We ran PBEsol+D3(BJ) on As2BiSn4 [C2/m, #12] and found that its density of states within about 0.4 eV of the Fermi level is 0.405 states/eV per atom.
When P substituting for Se in a sheet of PtTa2S4Se2 (1 in 10) is calculated with DFT (PBEsol), the density of states within about 0.4 eV of the Fermi level is 0.152 states/eV per atom.
We ran DFT (PBEsol) on Ag2Al2Cu [R-3m, #166] and found that its density of states within about 0.4 eV of the Fermi level is 0.308 states/eV per atom.
We ran DFT (r2SCAN) on CaRh2 [Fd-3m, #227] and found that its density of states within about 0.4 eV of the Fermi level is 0.987 states/eV per atom.
When the point defect Sc_Y in CuMg3Y2 [R-3m, #166] (1 in 8) is calculated with DFT (r2SCAN), the density of states within about 0.4 eV of the Fermi level is 0.837 states/eV per atom.
We ran hybrid DFT (HSE06) on CrV3 [C2/m, #12] (remark: doubtful: this method may have relaxed the cell to another structure than the given one) and found that its density of states within about 0.4 eV of the Fermi level is 0.711 states/eV per atom.
We ran optB88-vdW on AuBiIn [P3m1, #156] and found that its density of states within about 0.4 eV of the Fermi level is 0.408 states/eV per atom.
We ran r²SCAN+rVV10 on a neutral Sc interstitial in Sc7P3 [P63mc] (40-atom cell) and found that its density of states within about 0.4 eV of the Fermi level is 0.849 states/eV per atom.
We ran r²SCAN+rVV10 on a neutral Mo-on-Sn antisite (site 1 of 2) in NbMoSn2S8 [Pmm2] (24-atom cell) and found that its density of states within about 0.4 eV of the Fermi level is 0.429 states/eV per atom.
When the point defect As_Si (5-fold site) in AgAu4Ba2Si3 [C222, #21] (1 in 9) is calculated with DFT (PBEsol), the density of states within about 0.4 eV of the Fermi level is 0.377 states/eV per atom.
We ran MS0 on the point defect Pb_Ag in Ag2AuIn [I4/mmm, #139] (1 in 18) and found that its density of states within about 0.4 eV of the Fermi level is 0.275 states/eV per atom.
When Cl substituting for C in Ni3C [R-3c] (1 in 8) is calculated with hybrid DFT (HSE06) (remark: doubtful: the average over energy may be far from the value at the Fermi level itself, and can even change the other way), the density of states within about 0.4 eV of the Fermi level is 0.342 states/eV per atom.
When the point defect Ca_In⁰ (5-fold site) in ordered CaZn2In1.5Ga0.5 [P-4m2, #115] (30-atom cell) is calculated with optPBE-vdW, the density of states within about 0.4 eV of the Fermi level is 0.368 states/eV per atom.
We ran vdW-DF-C09 on AlGaGeLaPd [C2, #5] and found that its density of states within about 0.4 eV of the Fermi level is 0.279 states/eV per atom.
We ran r²SCAN+rVV10 on the point defect Sn_In in InMg3 [P63/mmc, #194] (1 in 12) and found that its density of states within about 0.4 eV of the Fermi level is 0.407 states/eV per atom.
When Co5NiS8 [F-43m, #216] is calculated with r²SCAN+rVV10, the density of states within about 0.4 eV of the Fermi level is 0.586 states/eV per atom.
We ran WC on TiAu4 [C2/m] (remark: doubtful: the average over energy may be far from the value at the Fermi level itself, and can even change the other way) and found that its density of states within about 0.4 eV of the Fermi level is 0.729 states/eV per atom.
We ran DFT (r2SCAN) on the point defect Ta_Ti⁰ (site 3 of 3) in C4SiTa4Ti3 [P3m1, #156] (48-atom cell) and found that its density of states within about 0.4 eV of the Fermi level is 0.469 states/eV per atom.
When Mg4Pd5Sn6 [Cm] is calculated with DFT (r2SCAN), the density of states within about 0.4 eV of the Fermi level is 0.378 states/eV per atom.
We ran r²SCAN+D3(BJ) on O8TiVW2 [Imm2, #44] and found that its density of states within about 0.4 eV of the Fermi level is 0.474 states/eV per atom.
When ordered ZrTe0.75Se0.25 [Pm, #6] is calculated with mBEEF, the density of states within about 0.4 eV of the Fermi level is 0.429 states/eV per atom.
We ran r²SCAN+rVV10 on A15 niobium-germanium and found that its density of states within about 0.4 eV of the Fermi level is 1.026 states/eV per atom.
We ran DFT (PBEsol) on the point defect W_Ta in L12 Co3Ta [Pm-3m, #221] (12.5% W) and found that its density of states within about 0.4 eV of the Fermi level is 1.027 states/eV per atom.
We ran hybrid DFT (HSE06) on K substituting for Ba (14-fold site) in Ba3Ga2Al3 [P63/mmc] (1 in 12) and found that its density of states within about 0.4 eV of the Fermi level is 0.371 states/eV per atom.
We ran hybrid DFT (HSE06) on the point defect V_Ga⁰ (next to 2 Ga and 8 Nb) in Ga3Nb10Sn3 [P1, #1] (32-atom cell) and found that its density of states within about 0.4 eV of the Fermi level is 0.502 states/eV per atom.
We ran DFT (r2SCAN) on the point defect V_Ga⁰ (site 2 of 5) in ordered BaIn0.5Ga3.5 [P-4m2, #115] (30-atom cell) and found that its density of states within about 0.4 eV of the Fermi level is 0.273 states/eV per atom.
When the point defect V_Mg⁰ (next to 12 Cu, 1 Mg and 3 Y) in Cu8Mg3Y [P1, #1] (36-atom cell) is calculated with hybrid DFT (HSE06), the density of states within about 0.4 eV of the Fermi level is 0.381 states/eV per atom.
When AgNiPd6 [P4/mmm, #123] is calculated with HISS (remark: doubtful: the cells may be in different spin or electronic states, so their differences needn't come from the stated change), the density of states within about 0.4 eV of the Fermi level is 0.388 states/eV per atom, the spin polarisation near the Fermi level is -54.10 % and the largest spin moment on one atom is 1.547 μB.
We ran DFT (r2SCAN) on Co2RuSi3Ti3 [Amm2, #38] (remark: doubtful: the average over energy may be far from the value at the Fermi level itself, and can even change the other way) and found that its density of states within about 0.4 eV of the Fermi level is 0.578 states/eV per atom.
We ran v2-sregTM on the point defect In_Mo (site 2 of 2) in Mo2ReSe8Ta [Pmm2, #25] (1 in 4) and found that its density of states within about 0.4 eV of the Fermi level is 0.489 states/eV per atom, its spin polarisation near the Fermi level is -6.49 %, its net spin moment of the cell is 0.991 μB and its largest spin moment on one atom is 0.489 μB.
When the point defect V_Sc⁰ (11-fold site) in Rh2RuSc4Sn [R-3m, #166] (32-atom cell) is calculated with r²SCAN+SOC, the density of states within about 0.4 eV of the Fermi level is 0.516 states/eV per atom.
When Mn5Si3-type Si3Y5 is calculated with hybrid DFT (HSE06), the density of states within about 0.4 eV of the Fermi level is 0.435 states/eV per atom.